Calculated properties

compound	symmetry	system	method	remark	result
XeF2 on clean GaN(10-10)	-	molecularly adsorbed at 1.01 per nm²	r2SCAN+rVV10	not checked against measurements; at best metastable, as a reacted form is lower in r2SCAN+rVV10	ΔE_ads (negative means binding) -1.06 eV
Si3H8* → SiH3SiH2SiH2* + H* over Si-terminated Mo3Si(110) in the presence of 3.0 CO per nm²	-	surface cell area 1.35 nm²	rev-vdW-DF2	-	Si–H distance in the transition state, breaking bond 2.32 Å; TS imaginary mode frequency with a frozen slab (absolute value) 536 cm^-1; transition-state net Bader charge of the adsorbate -0.48 e; change in forward activation energy on including zero-point energy -0.05 eV
hydroxylated (101) face of α-cristobalite SiO2 with 4.9 OH nm⁻² present as single silanols	-	band of the Si-O stretch of OH bonded to Si (mixed with the wag of CH2 bonded to C and Ru; motion of the slab's own bonds; the higher in wavenumber of 2 such; one mode per cell) at the reacting site after the step O-H* + Ru(EtCp)(dmpd) → O-Ru(dmpd)* + EtCpH (dmpd = 2,4-dimethylpentadienyl), cell area 1.6 nm²	DFT (PBEsol)	not checked against measurements; the product may have lower forms; rough, from few k-points	IR band intensity per simulation cell (sum over both field directions parallel to the surface) 110 km/mol
amorphous Al2O3 film on amorphous InGaZn4O7	-	Al atom (bonded to 4 O at 1.70 to 1.80 Å; 2.7 Å from the defect's centre; 1.4 Å into the amorphous InGaZn4O7 from the interface) at an O vacancy with added N (charge +2; spin moment 1 μB; 0.6 Å into the amorphous InGaZn4O7 from the interface) in a stack	PBEsol ΔSCF on HSE06 geometries	atoms' shifts narrowly missed their lab check; one small model of the interface; includes a wider rearrangement of the stack; the frozen core made Al's shifts 12% off in test molecules	ΔEB^initial(Al 2p) vs. the same atom without the defect 0.53 eV; core-hole screening contribution to the Al 2p shift with respect to the same atom in the absence of the defect -0.11 eV
Sn_Ga close to the interface of the a-SiO2/a-InGaZnO4 heterostructure, model no. 2	-	2.5 Å deep in the a-InGaZnO4 layer measured from interface 1, bonded to 4 O	r2SCAN meta-GGA	one site in one model; shallow levels aren't counted; includes a wider rearrangement of the stack	q for E_VBM ≤ EF ≤ E_CBM in a-InGaZnO4 1 e
zinc-blende CdS	F-43m	palladium incorporated on the cadmium sublattice, each chemical potential set to the energy per atom of the pure element	r2SCAN with HSE06 band edges	not checked against measurements	ΔHf (EF = E_VBM + Eg/2) 2.50 eV; thermodynamically stable charge state at EF = E_VBM + Eg/2 0.00 e
β-Ga2O3	C2/m	missing oxygen atom adjacent to calcium incorporated on the gallium sublattice, charge +2, spin 1/2, on the Ga site with 4 O at a mean 1.84 Å and the O site with 3 Ga at a mean 1.91 Å, about C1 symmetry, nucleus: O with 3 Ga at 1.85 to 1.99 Å, 2.58 Å from the atom with the most spin	DD-PBE0 on HSE06 geometries	-	Fermi contact hyperfine coupling a_iso of ¹⁷O -25.9 MHz; ¹⁷O anisotropic HFCC A_aniso (A∥ = A_iso + 2A_aniso) -19.0 MHz; ¹⁷O quadrupole coupling constant 3.74 MHz; Voronoi atomic spin population ρ 0.107 electrons
N2O* → N2* + O* on EtCp-precovered Ir(111) (1.9 EtCp/nm²)	-	surface cell area 1.61 nm²	harmonic transition-state theory on RPBE//rev-vdW-DF2	no saddle was found on the path	log10 of the reverse reaction rate per site in s⁻¹ at unit coverages and 300 °C -3.8; log10 of the reactive uptake coefficient at 300 °C, excluding site blocking by the layer -6.4
interstitial O near the interface of orthorhombic Hf0.5Zr0.5O2(100) on amorphous SiO2	-	1.2 Å into the amorphous SiO2 from interface 1, bonded to 1 O + 1 Si at charge +2, bonded to 1 Hf + 1 Si at charge -2	HSE06 hybrid DFT	one site in one model; shallow levels aren't counted; includes a wider rearrangement of the stack; the defect moves or rebonds away from this site; its depth differs with its charge	most stable charge state for EF at the valence band maximum of orthorhombic Hf0.5Zr0.5O2 2 e; q_stable at EF = E_CBM of orthorhombic Hf0.5Zr0.5O2 -2 e
clean W(110)	-	band of the antisymmetric C-H stretch of CH3 bonded to C (the higher in wavenumber of 2 such; 2 modes per cell) at the reacting site after the step Ru(dmbd)(CO)3 → Ru(dmbd)(CO)2* + CO* (dmbd = 2,3-dimethylbutadiene), cell area 1.1 nm²	rev-vdW-DF2	the product may have lower forms	⟨d⟩ of the stretching bonds 1.099 Å
oxygen vacancy with an added hydrogen atom near the interface of HfO2 deposited on GaN(0001)	-	amorphous HfO2 on GaN(0001) (Ga face), interface no. 1, 0.8 Å from the interface into the HfO2	HSE06 hybrid DFT	one site in one model	net spin moment, q = +1 0.00 μ_B; shortest bond length of the H atom, to Ga, charge state +1 1.647 Å; IAO partial charge on H (charge state +1) -0.22 e
alpha-Al2O3	R-3c	Co on Al's site, charge -1, 3 unpaired electrons	HSE06 (partly with r2SCAN force constants) + T-matrix	not checked against measurements; the defect's scattering is probably a little low; a charged defect's resonance can depend on the cell's size; leaves out scattering by the defect's spin or reorientation	first (lowest) phonon-scattering resonance frequency, from phase shifts, whether sharp or broad 5.6 THz
the gas-phase protolysis Pt(CH3)CpCl2 + HCl → PtCpCl3 + CH4	-	-	CCSD(T)//ωB97X-D3(BJ)	the same calculation in ωB97M-V missed its lab check on transition metals' reaction enthalpies	reaction enthalpy ΔHr (298 K) -8.6 kJ mol⁻¹
V_C near the interface of SiO2 on polar 4H-SiC surfaces (interface model 3)	-	0.7 Å into the 4H-SiC from interface 2, the C face, (000-1), of 4H-SiC against SiO2, at a site bonded to 4 Si, Fermi level at the VBM of 4H-SiC, against graphite	r2SCAN meta-GGA	one site in one model; not checked against measurements	defect formation energy in charge state +1 3.22 eV; defect formation energy in charge state -1 6.97 eV; defect formation energy in charge state -2 9.60 eV
the reaction RuH(PF3)3* → RuH(PF3)2* + PF3* on Al/Ru-terminated RuAl(110)	-	-	r2SCAN+rVV10//rev-vdW-DF2	this method puts whole depositions too far uphill; the slab's lower magnetic state isn't used	reaction energy E_rxn, non-interacting separate adsorbates -0.64 eV
clean Al(111)	-	ordered monolayer of the phosphonic acid C18H39O3P (R-PO(OH)2 → RPO3* + H2, R = octadecyl), packing density 4.84 molecules/nm², 1 per supercell	rev-vdW-DF2	the molecules pull a cation off the surface, and may etch it	n(gauche) for the tail bonds 0 per cell; average number of molecule–surface bonds 3 per molecule; mean bond length between adsorbate O and surface Al 1.80 Å
W2C	P-31m	V_C–O complex, most stable C vacancy site, O with 4 W and 2 C neighbors	r2SCAN meta-GGA	-	lowest of the three local vibrational mode energies of O (host atoms fixed) 72 meV; second-lowest of the three local vibrational mode energies of O (host atoms fixed) 74 meV; highest vibrational mode energy ħω of O (host atoms fixed) 89 meV
Si₂Ge≡Si• centre near the interface of SiO2 on Si0.75Ge0.25(110) pseudomorphically strained to Si	-	0.8 Å into the Si0.75Ge0.25 from interface 2, total charge +1, reaction: Si-H + H on an anion → bare Si + H2	r2SCAN + harmonic transition-state theory	one path at one site in one model; the H2 is bound to the site; only H's modes are counted; no tunnelling; the same calculation in HSE06 missed its lab check	ratio of reverse rate constants for H and D, kr(H)/kr(D), at 125 °C 1.8; ratio of reverse rate constants for H and D, kr(H)/kr(D), at 400 °C 1.7
isolated Zr atom on defective free-standing ML GaS (one V_S, upper face)	-	-	HSE06+rVV10 on r2SCAN+rVV10 geometries	not checked against measurements; may not be converged; leaving the opening costs more; a lower state that displaces an atom of the sheet isn't counted	Eb for penetration through the sheet, from the most stable site 1.61 eV
CH3C(CH2)N* dissociating to CH2C(CH2)N* + H* on Al/Cu-terminated η2-CuAl(001) (b < c < a)	-	-	RPBE//rev-vdW-DF2	not checked against measurements	reaction energy E_rxn, non-interacting separate adsorbates 0.36 eV
Si2Cl6(ads) → 2 SiCl3(ads) on TaSi2(10-12) (Si-terminated) with a preadsorbed I coverage of 5.2 nm⁻²	-	surface cell area 1.53 nm²	rev-vdW-DF2	this method missed its lab check on clean surfaces' barriers; only an estimate, as no saddle converged	energy barrier for the surface reaction from the adsorbed initial state 2.23 eV; apparent activation energy relative to the gas-phase reactant 1.66 eV
single-layer MoS2 with 1 of every 16 top-layer S atoms removed	-	etch step SF4(g) → F (on 3 Mo) + SF3 (near the surface, with no covalent bond to it) (SF4 breaking its S-F bond), 1.40 nm² surface cell	transition-state theory on rev-vdW-DF2//r2SCAN+rVV10	not checked against measurements; the path was followed in a higher electronic state	log10(r/s⁻¹) for barrier crossing per vacant site from the gas at 1 Torr and 25 °C -4.2; log10(r/s⁻¹) for barrier crossing per vacant site from the gas at 1 Torr and 250 °C -1.5; log10(r/s⁻¹) for barrier crossing per vacant site from the gas at 1 Torr and 600 °C 0.1; log10 of the rate constant in s⁻¹ for reaction from the adsorbed state at 25 °C 2.4; log10 of the rate constant in s⁻¹ for reaction from the adsorbed state at 250 °C 6.7; log10 of the rate constant in s⁻¹ for reaction from the adsorbed state at 600 °C 9.0
a-InGaZnO (In:Ga:Zn = 3:1:2)	-	Zn atom (bonded to 5 O; 3.28 Å from the defect) at an O vacancy (charge +2; the missing O was bonded to 2 In and 1 Zn; nearest metals Zn at 2.2 Å, In at 2.6 Å, In at 2.6 Å, Zn at 2.9 Å and In at 3.1 Å)	HSE06 on r2SCAN geometries	such values missed their lab check; a learned potential made the glass	⁶⁷Zn quadrupole coupling C_Q (eQV_zz/h) 12.0 MHz
amorphous InGaZnO4 (cooled at 3 K/ps)	-	O atom (bonded to 2 In, 1 Ga and 1 Zn; to 1 In, 1 Ga and 1 Zn without the defect; 3.32 Å from the defect) at an O vacancy with one H 3.6 Å away (charge -1; as H on metal; the missing O was bonded to 2 In and 1 Zn; the metals nearest to the vacant site are Zn at 1.4 Å, Ga at 1.5 Å, In at 2.4 Å, Zn at 2.9 Å and Zn at 3.5 Å)	LAK on r2SCAN geometries	such values missed their lab check; a learned potential made the glass; metals trap two of the electrons, and in HSE06 such forms are almost never as stable as charge +1; the sign means little, as η is near 1	¹⁷O quadrupole coupling C_Q (eQV_zz/h) 2.10 MHz